Computed values

## aqueous-phase scission of the aluminum–oxygen bond in AlF2(H2O)-OAl(OH)2(H2O) (a molecular model for Al2O3) by H2O2 (whose oxygen–oxygen bond stays intact), 1 M etchant, 3 more waters treated explicitly, bond from the metal to the incoming group forms first
PBE0-D3(BJ)/SMD//B3LYP-D4 results
remark: this method missed its lab check; includes the metal's uptake of water; the metal may hold too few waters; forms with a further bridge, which can be much lower, were left out
complexation free energy at 25 °C (reactant complex minus separated reactants): -28.9 kJ mol⁻¹
ΔG of the first intermediate (bond unbroken, new non-aqua ligand on the metal) vs. separated reactants at 25 °C: -23.2 kJ mol⁻¹
free energy of the second transition state (2 hydrogen transfers) with respect to the isolated reactants at 25 °C: -1.1 kJ mol⁻¹
second-intermediate free energy referenced to the free reactants (bond not yet broken, entering group other than water bonded to the metal, 25 °C): -10.5 kJ mol⁻¹

## aqueous acid attack by H3O⁺ on cluster-modeled TiO2 (Ti(OH)3-OTi(OH)3) with hydrolytic Ti-O bond rupture, explicit solvation by 2 extra waters, 1 molar etchant, hydrolytic mechanism
LC-ωPBE-D3(BJ)/SMD//B3LYP-D4 results
remark: this method missed its lab check; includes the metal's uptake of water; the metal may hold too few waters; forms with a further bridge, which can be much lower, were left out
complexation free energy at 25 °C (reactant complex minus separated reactants): -21.3 kJ mol⁻¹
ΔG_TS relative to the free reactants for Ti–O bond scission at 25 °C: 12.9 kJ mol⁻¹
product-complex free energy at 25 °C, referenced to the free reactants: 8.5 kJ mol⁻¹

## the aqueous cleavage of the Si-O bond of Si(OH)3-OH by H3PO4, 1 further explicit water, etchant at 1 mol/L, associative path
PBE0-D3(BJ)/SMD//B3LYP-D4 results
remark: this method missed its lab check
complexation free energy at 25 °C (reactant complex minus separated reactants): 2.9 kJ mol⁻¹
relative Gibbs energy of intermediate 1 (adduct, 25 °C, separated reactants = 0): 48.9 kJ mol⁻¹
Gibbs free energy change from the isolated reactants to the second transition state (hydrogen transfer) at 25 °C: 51.4 kJ mol⁻¹
Gibbs energy ΔG of the 2nd intermediate (addition complex) relative to the infinitely separated reactants at 25 °C: 32.8 kJ mol⁻¹
G_rel of the 3rd TS (Si-O bond-breaking step, T = 25 °C, zero at isolated reactants): 37.3 kJ mol⁻¹
product-complex free energy at 25 °C, referenced to the free reactants: 4.6 kJ mol⁻¹

## Ge–Si bond oxidation reaction between GeH(OH)2-SiH3 (cluster representation of SiGe) and the aqueous H2O2/NH3 system, stepwise oxidation mechanism, with 3 additional explicit waters, etchant as a preformed complex at 1 M
ωB97M-V/SMD//B3LYP-D4 results
remark: this method missed its lab check
complexation free energy at 25 °C (reactant complex minus separated reactants): 20.3 kJ mol⁻¹
relative Gibbs energy of TS1 (Si-O bond forming and H transfer, 25 °C, separated reactants taken as zero): 48.6 kJ mol⁻¹
Gibbs free energy of the intermediate (bond intact) relative to the separated reactants at 25 °C: 40.3 kJ mol⁻¹
Gibbs energy of the second transition state relative to the separated reactants (Ge-O forms, Ge-Si breaks, O-O breaks and 2 H transfers, 25 °C): 53.3 kJ/mol
product-complex free energy at 25 °C, referenced to the free reactants: -431.2 kJ mol⁻¹

## Si–Ge bond oxidation reaction between Si(GeH3)3-GeH3 (cluster representation of SiGe) and the aqueous H2O2/HCl system, concerted oxidation pathway, 3 extra explicit waters, 1 mol L⁻¹ pre-associated etchant
r²SCAN-D4/SMD//B3LYP-D4 results
remark: this method missed its lab check
complexation free energy at 25 °C (reactant complex minus separated reactants): 27.3 kJ mol⁻¹
ΔG‡ relative to separated reactants for Si-O bond formation, Ge-O bond formation, Si-Ge bond breaking, O-O bond breaking and 2 H transfers, 25 °C: 98.7 kJ mol⁻¹
product-complex free energy at 25 °C, referenced to the free reactants: -376.7 kJ mol⁻¹

## the aqueous cleavage of the Si-O bond of SiF3-OSiH3 (a cluster model of SiO2) by NH2OH (by its O), 3 further explicit waters, etchant at 1 mol/L, associative path
ωB97M-V/C-PCM//B3LYP-D4 results
remark: this method missed its lab check
complexation free energy at 25 °C (reactant complex minus separated reactants): 29.0 kJ mol⁻¹
ΔG of TS1 for Si-O bond formation at 25 °C with respect to the separate reactants: 31.0 kJ mol⁻¹
relative Gibbs energy of intermediate 1 (adduct, 25 °C, separated reactants = 0): 25.2 kJ mol⁻¹
Gibbs free energy change from the isolated reactants to the second transition state (hydrogen transfer) at 25 °C: 37.2 kJ mol⁻¹
Gibbs energy ΔG of the 2nd intermediate (addition complex) relative to the infinitely separated reactants at 25 °C: -11.4 kJ mol⁻¹
relative Gibbs energy of the third transition state (Si-O bond formation, 25 °C, separated reactants = 0): 4.4 kJ mol⁻¹

## O-O-bond-conserving cleavage of the Si-N bond of Si(NHSiH3)2(OH)-NHSiH3 by H2O2 in water (cluster model of silicon nitride), 3 additional explicit water molecules, 1 M etchant, associative mechanism
LC-ωPBE-D3(BJ)/SMD//B3LYP-D4 results
remark: this method missed its lab check
complexation free energy at 25 °C (reactant complex minus separated reactants): 23.1 kJ mol⁻¹
ΔG of TS1 for Si-O bond formation at 25 °C with respect to the separate reactants: 96.6 kJ mol⁻¹
Gibbs free energy of the intermediate (adduct) relative to the separated reactants at 25 °C: 44.1 kJ mol⁻¹
G_rel(TS2) at 25 °C (Si–N bond rupture, isolated reactants = 0): 47.7 kJ mol⁻¹
product-complex free energy at 25 °C, referenced to the free reactants: 12.4 kJ mol⁻¹

## Si–N bond cleavage by H3PO4 together with H3O⁺ in the silicon nitride cluster model Si(NH2)2F-N(SiH3)2 in aqueous solution, 3 additional explicit water molecules, 1 M preassociated etchant, associative pathway
PBE0-D3(BJ)/SMD//B3LYP-D4 results
remark: this method missed its lab check
complexation free energy at 25 °C (reactant complex minus separated reactants): -9.9 kJ mol⁻¹
relative Gibbs energy of intermediate 1 (adduct, 25 °C, separated reactants = 0): -32.0 kJ mol⁻¹
Gibbs free energy change from the isolated reactants to the second transition state (hydrogen transfer) at 25 °C: -33.6 kJ mol⁻¹
Gibbs energy ΔG of the 2nd intermediate (addition complex) relative to the infinitely separated reactants at 25 °C: -67.1 kJ mol⁻¹
relative Gibbs energy of intermediate 3 (adduct, 25 °C, separated reactants = 0): -84.3 kJ mol⁻¹
ΔG_IM4 relative to the sum of the isolated reactants (adduct, T = 25 °C): -82.8 kJ mol⁻¹